## vacuum-separated ZrO₂ (001) slab containing 6 cation planes and constructed from the non-centrosymmetric orthorhombic structure (space group Pca2_1), polar direction c, O → 2 F exchanges at a density of 1 per 27 Å² per surface, face signs follow the as-cut polarization
r2SCAN+rVV10 results
remark: not checked against measurements; the film left that phase as it relaxed, and what it became depends on the search
cation layer 1–2 spacing change vs. bulk (layer 1 at the positive polar face): 4.4 %
cation layer 2–3 spacing change vs. bulk (layer 1 at the positive polar face): 3.5 %
cation layer 3–4 spacing change vs. bulk (layer 1 at the positive polar face): 3.6 %
cation layer 4–5 spacing change vs. bulk (layer 1 at the positive polar face): 3.5 %
cation layer 5–6 spacing change vs. bulk (layer 1 at the positive polar face): 4.4 %